EAM (force field) run on β1-Cu3Al (Fm-3m), -0.75% uniaxial strain along [111] finished: volume = 11.2 Å³/atom
AM05 run on Sc2SeS (R-3m) finished: volume = 18.4 Å³/atom
SOGGA run on Mg5TiAl2 (C222) finished: volume = 19.4 Å³/atom
rSCAN run on half-Heusler NaMgP (F-43m) finished: volume = 21.1 Å³/atom
HISS run on Y6Pd2LiHg3 (I4mm) finished: volume = 24.1 Å³/atom
r²SCAN run on Mg6RhIn2 (P-62m) finished: volume = 20.7 Å³/atom
HSE run on BaRuRhP2 (I-4m2) finished: volume = 19.6 Å³/atom
HSE run on Sc2IrNi (Cmmm) finished: volume = 16.1 Å³/atom